crystal, space group, functional, result
As2OSSe, "P1, triclinic", SevenNet-0+D3(BJ) (machine-learned potential), shear modulus (Hill average) 8.61 GPa; Young's modulus (Hill average) 22.34 GPa; highest zone-centre vibration of the computed cell 683.5 cm⁻¹; Poisson's ratio (Hill average) 0.297
Al2B2GaN5, "Imm2, orthorhombic", PBEsol, shear modulus (Hill average) 161.7 GPa; Young's modulus (Hill average) 398.8 GPa; Poisson's ratio (Hill average) 0.234; Vickers hardness (empirical estimate) 24.41 GPa; longitudinal speed of sound in a polycrystal 10.58 km/s
magnesium silver tin sulfide MgAg2SnS4, "I-4, tetragonal", PET-OMAD-S (machine-learned potential), shear modulus (Hill average) 16.20 GPa; Young's modulus (Hill average) 44.41 GPa; elastic constant C11 69.66 GPa; elastic constant C12 52.01 GPa; elastic constant C13 50.33 GPa; elastic constant C33 70.18 GPa
Cu2GeSeTe3Zn, "P1, triclinic", SevenNet-l3i5 (machine-learned potential), shear modulus (Hill average) 18.69 GPa; Young's modulus (Hill average) 50.04 GPa; highest zone-centre vibration of the computed cell 219.0 cm⁻¹; energy of mixing from Cu2ZnGeTe4 and Cu2ZnGeSe4 in the I-4 structure 7.490 meV/atom; Poisson's ratio (Hill average) 0.339; longitudinal speed of sound in a polycrystal 3.668 km/s
calcium aluminum telluride Ca3Al2Te6, "R3, rhombohedral", MACE-MPA-0 (machine-learned potential), shear modulus (Hill average) 9.98 GPa; Young's modulus (Hill average) 24.90 GPa; elastic constant C11 32.45 GPa; elastic constant C12 15.82 GPa; elastic constant C13 6.31 GPa; elastic constant C33 28.55 GPa
Ga2Al2AsSb3, R3m, PBEsol, shear modulus (Hill average) 30.62 GPa; Young's modulus (Hill average) 77.50 GPa; elastic constant C11 99.37 GPa; elastic constant C12 34.61 GPa; elastic constant C13 29.54 GPa; elastic constant C33 110.3 GPa
Zn4SSeTe2, R3m, Stillinger-Weber (force field), shear modulus (Hill average) 34.05 GPa; Young's modulus (Hill average) 90.20 GPa; elastic constant C11 154.2 GPa; elastic constant C12 73.70 GPa; elastic constant C13 52.99 GPa; elastic constant C33 116.9 GPa
strontium calcium rhodium germanide SrCaRh2Ge2, "P4mm, tetragonal", PET-OMat-S (machine-learned potential), shear modulus (Hill average) 32.53 GPa; Young's modulus (Hill average) 79.43 GPa; elastic constant C11 126.9 GPa; elastic constant C12 38.77 GPa; elastic constant C13 33.95 GPa; elastic constant C33 39.07 GPa